Calculated properties

With GGA-PBEsol, we obtain for Fe3Ni20B6 [Fm-3m] a minority-spin electron-phonon coupling constant λ of 0.19 and a transport EPC parameter in the minority spin channel of 0.20.

Calculations on Hf6NiGa2 [P-62m] with PBEsol + spin-orbit coupling yield an electron-phonon coupling parameter λ_ep of 0.77, a proportion of the total e-ph coupling strength λ carried by the three lowest-lying branches of 47 %, a superconducting transition temperature of 3.3 K, a superconducting critical temperature T_c (anisotropic calculation) of 3.8 K, a McMillan T_c of 3.6 K and a superconducting transition temperature from the Allen–Dynes formula of 3.8 K.